Li₄NiCu₂₂ (F4̄3m) by r2SCAN meta-GGA → shear modulus of elasticity 47 GPa, Young's modulus 127 GPa
LaIrS₃ (Pnma) by r2SCAN+rVV10 → bulk modulus 108 GPa
CdMn2UO6 (P1) by r2SCAN+U+rVV10 → shear modulus of elasticity 24 GPa, Young's modulus 66.2 GPa
Cs₂Se (Pnma) by HSE06 hybrid DFT → calculated energy band gap 2.76 eV
VO (Pmmn) by r2SCAN+U → mass per unit volume 5.55 g cm⁻³, formation energy ΔE_cp relative to the most competing phases -13 meV atom⁻¹ [expt.: VO (Fm-3m): density 5.76 g/cm³ (288 to 298 K)]
BaMgVF6 (P2/m) by r2SCAN+U → V/N 14.4 Å³ per atom
Be₂GeON₂ (P3m1) by r2SCAN meta-GGA → mass per unit volume 4.35 g cm⁻³, formation energy ΔE_cp relative to the most competing phases 181 meV atom⁻¹, cohesive energy per atom 5.30 eV per atom
BaNi2Cl6 (P-1) by r2SCAN+U (remark: the magnetic order is undecided) → largest atomic magnetic moment 1.67 μB, magnetisation μ_0M 0.00 T, energy change from FM to the most stable non-FM ordering 0.0 meV per magnetic atom
ZnGa₂SiS₆ (P6₃/mcm) by r2SCAN+rVV10 → V/N 19.2 Å³ per atom
TaNbMoAu (P4/nmm) by r2SCAN meta-GGA → shear modulus of elasticity 61.3 GPa, Young's modulus 168 GPa
AuGa₃O₆ (P2/m) by r2SCAN meta-GGA → calculated energy band gap 2.00 eV
Pd3Te2 (P21/m) by r2SCAN meta-GGA → net magnetic moment μ 0.00 μ_B/atom